First-principles data

crystal; case; theory; remark; ¹⁷O NMR quadrupolar coupling parameter C_Q [MHz]; quadrupolar asymmetry parameter ηQ
a-InGaZnO4; "O atom (bonded to 2 Ga and 1 Zn; 3.86 Å from the defect) at an O vacancy (charge 0; the missing O was bonded to 1 Ga and 2 Zn; nearest metals Zn at 1.8 Å, Zn at 2.4 Å, Ga at 3.5 Å, Zn at 3.6 Å and Zn at 3.6 Å)"; r2SCAN; "such values missed their lab check; a learned potential made the glass; it may ionize in a larger cell; includes a lasting rearrangement of the glass"; 5.24; 0.75